| Compound | Space group | Case | Method | Remark | Result |
|---|---|---|---|---|---|
| single interstitial La atom in a-Ru46W28N26 | - | relaxed from the largest voids, site-averaged | DFT-r2SCAN | a learned potential made the glass | q_Bader(La) at the energy minimum 1.67 e; V_Bader(La) at the energy minimum 17.8 Å^3; on-site magnetic moment of lanthanum in its relaxed configuration 0 μB; dNN of La at its relaxed site 2.44 angstrom |
| A-lanthana | - | complex of a Ge atom occupying a La lattice site and the H interstitial (Ge_La–H_i), in the q = +2 charge state | DFT-r2SCAN | - | Bader effective charge of an individual La atom at a distance of 3.3 Å from the defect center 2.12 e; Bader effective charge of an individual O atom at a distance of 3.5 Å from the defect center -1.40 e; Bader effective charge of an individual La atom at a distance of 3.5 Å from the defect center 2.11 e; Bader effective charge of an individual La atom at a distance of 3.6 Å from the defect center 2.12 e; Bader effective charge of an individual O atom at a distance of 3.6 Å from the defect center -1.36 e; Bader effective charge of an individual O atom at a distance of 3.7 Å from the defect center -1.36 e |
| orthorhombic IrSi (iridium monosilicide) | #62 | vacancy-mediated migration of La, substitutional on the Si site, paired with a Si vacancy, b < a < c setting | DFT-r2SCAN | - | Bader charge on La at the saddle point 1.39 e; local magnetic moment on La in the transition state 0 μB; relaxation volume at the saddle point 14.3 Å^3; nearest lanthanum-iridium distance at the transition state 2.62 angstrom; nearest lanthanum-silicon distance at the transition state 2.97 angstrom |
| cubic NbC (niobium monocarbide) | #225 | La atom occupying a Nb lattice site (LaNb) | DFT-r2SCAN | - | net Bader charge of lanthanum 1.47 e; local magnetic moment on La 0 μB; relaxation volume 13.8 Å^3; closest La-C contact 2.41 angstrom |